Na3Sr3AlAs4 in P63mc; r²SCAN+rVV10; field gradient Vzz (Na): 1.09 ×10²¹ V/m²; field gradient's asymmetry (Na): 0.80; quadrupole coupling size (Na): 2.74 MHz; highest NQR line (Na): 1.51 MHz; field gradient Vzz (Sr): -3.16 ×10²¹ V/m²; field gradient's asymmetry (Sr): 0.76
La4GaNTe in Cmcm; r²SCAN+rVV10; quadrupole coupling size (N): 1.64 MHz; highest NQR line (N): 1.25 MHz; field gradient Vzz (Te): -7.99 ×10²¹ V/m²; field gradient's asymmetry (Te): 0.72
Ca8PtAg2 in C2/m; DFT-r2SCAN; calculated band gap: 0.00 eV
trigonal Mg3Sb2; r²SCAN+rVV10 shifted to the HSE06 gap; refractive index at long wavelengths: 3.40; electronic permittivity: 11.6; refractive index at 589 nm: 4.40; birefringence at long wavelengths: 0.196; birefringence at 589 nm: 0.712; onset of direct absorption at 1 per μm: 1.93 eV
ordered LaHf0.5Zr0.5P2 in P2/m; DFT-r2SCAN; elastic constant (C11): 183 GPa; elastic constant (C12): 52.3 GPa; elastic constant (C13): 76.9 GPa; elastic constant (C22): 183 GPa; elastic constant (C23): 77.3 GPa; elastic constant (C33): 183 GPa
Pd4Cu5As in C2/m; DFT-r2SCAN; plasma frequency: 4.61 eV; rms Fermi velocity: 5.66 ×10⁵ m/s; resistivity times mean free path: 13.7 ×10⁻¹⁶ Ω m²; lowest plasma frequency: 3.42 eV; highest plasma frequency: 5.68 eV; resistivity times mean free path along best axis: 9.12 ×10⁻¹⁶ Ω m²
SrScNpO6 in P-31c; DFT-r2SCAN; nearest neighbours (Np–O): 2.01 Å; nearest neighbours (Sc–O): 2.11 Å; nearest neighbours (Sr–O): 2.55 Å
RbPu2Cl5 in I4/mcm; r²SCAN+U; field gradient Vzz (Rb): 0.146 ×10²¹ V/m²; field gradient's asymmetry (Rb): 0.00; quadrupole coupling size (Rb): 0.470 MHz; highest NQR line (Rb): 0.235 MHz